HSE06-D3(BJ)//r2SCAN+rVV10 run on stepped silicon (001)-(2×1) surface, rebonded SB edge structure, all other surface sites capped by H, reaction Si4H10(g) → Si2H5* + Si2H5* (dissociative adsorption) at two neighbouring rebonded atoms at a step's foot (bare Si and bare Si), slab model with a 4.73 nm² lateral cell (remark: not checked against measurements) finished: adsorption energy before reaction (negative if bound) = -1.04 eV, reaction energy (from the separated reactants to the product) = -3.16 eV
r2SCAN+rVV10 run on hydroxylated (101) surface of α-cristobalite SiO2, 4.9 OH nm⁻², all single silanols, reaction O-Hf(NEt2)3* + NH3 → O-Hf(NH2)(NEt2)2* + HNEt2 (co-reactant's ligand exchange; following O-H* + Hf(NEt2)4 → O-Hf(NEt2)3* + HNEt2; the grafted Hf is bonded to one O and one OH of the surface), slab model with a 1.63 nm² lateral cell (remark: not checked against measurements) finished: adsorption energy before reaction (negative if bound) = -0.73 eV, reaction energy (from the separated reactants to the separated products) = 0.33 eV, reaction energy (from the separated reactants to the separated products, at the best site found) = -0.03 eV, reaction energy (from the separated reactants to the adsorbed products, before desorption) = -0.12 eV, desorption energy of the gaseous product = 0.45 eV